Simulation summary

formula  symmetry  method  colour CIELAB (L*)  colour CIELAB (a*)  colour CIELAB (b*)  colour CIELAB (C*)
Sc-Co-Al compound ScCoAl$_{4}$  Pmma  DFT-r2SCAN  79  4  2  4
Hf-Rh-Cu-Ga compound HfRhCuGa  F$\bar{4}$3m  DFT-r2SCAN  67  10  -10  14
Hg$_{4}$CdSe$_{5}$ (mercury cadmium selenide)  I$\bar{4}$m2  r²SCAN+rVV10  64  -5  1  5
ZrPd6Te  P4/mmm  DFT-r2SCAN  78  -2  0.00  2
Ti-Pd-Cu-Ga compound TiPdCuGa  F$\bar{4}$3m  DFT-r2SCAN  70  4  -1  4
Sr3Cu4Ga4  Immm  DFT-r2SCAN  85  -3  7  7
Ta-Fe-Ir compound TaFe$_{4}$Ir  F$\bar{4}$3m  DFT-r2SCAN  82  -1  2  2
ScZrPd  P4mm  DFT-r2SCAN  81  -1  11  11
Ta$_{6}$Nb$_{5}$Sb (tantalum niobium antimonide)  Immm  DFT-r2SCAN  77  2  2  3
Ba-Ga-Al compound Ba$_{2}$Ga$_{2}$Al$_{3}$  C2/m  DFT-r2SCAN  77  0.00  -2  2
SrZn4  I4/mmm  DFT-r2SCAN  87  -3  0.00  3
Nb$_{5}$Ru$_{6}$Ge (niobium ruthenium germanide)  Immm  DFT-r2SCAN  81  1  -1  1